Computed values

* T-phase (P42/nmc) HfO2 (101) film with 6 layers of metal ions and vacuum on both sides, indexed on a 3.6 × 3.6 × 5.2 Å cell, with 2 H2O taken up on each face, doped with 1 Ti for Hf per 45 Å² cell, dopants in the second cation layer at the face with the lower vacuum level before doping: r²SCAN on r²SCAN+rVV10 geometries (remark: not checked against measurements; the doped film is only metastable) energy of solution of rutile TiO2 with formation of monoclinic HfO2 -0.032 eV per Ti
* substrate-free ZrO2 film 6 cation layers thick, cut parallel to the (001) plane of the monoclinic P21/c crystal, bare 2×1 supercell of 54 Å² with 1 Ti substituting for Zr, dopants in cation layer 2 from the surface: PBEsol on r²SCAN+rVV10 geometries (remark: not checked against measurements) energy of solution of rutile TiO2 with formation of monoclinic ZrO2 0.078 eV per Ti, change in the vacuum level difference across the slab relative to the undoped slab (surface closer to the dopants minus surface farther away) 0.02 eV
* T-phase (P42/nmc) Hf0.5Zr0.5O2 (101) film with 6 layers of metal ions and vacuum on both sides, indexed on a 3.6 × 3.6 × 5.2 Å cell, Hf and Zr in alternate planes, with 2 H2O taken up on each face, doped with 1 Ti for Hf per 45 Å² cell, dopants in the outermost cation layer at the face with the higher vacuum level before doping: one-shot HSE06 on r²SCAN+rVV10 orbitals and geometries (remark: not checked against measurements) energy of solution of rutile TiO2 with formation of monoclinic HfO2 -0.016 eV per Ti